{"compound": "Al2NAs", "space_group": "P3m1", "system": "on the lattice of Al2NP", "method": "PET-OMAD-S (machine-learned potential)", "shear modulus (Hill average) [GPa]": 27.90, "Young's modulus (Hill average) [GPa]": 78.10, "elastic constant C11 [GPa]": 157.3, "elastic constant C12 [GPa]": 108.0, "elastic constant C13 [GPa]": 102.2, "elastic constant C33 [GPa]": 251.4}
{"compound": "tetragonal TiSiO₄", "space_group": "I-4", "method": "MACE-MPA-0+D3(BJ) (machine-learned potential)", "shear modulus (Hill average) [GPa]": 10.64, "Young's modulus (Hill average) [GPa]": 25.67, "elastic constant C11 [GPa]": 46.18, "elastic constant C12 [GPa]": -17.41, "elastic constant C13 [GPa]": 9.13, "elastic constant C33 [GPa]": 45.01}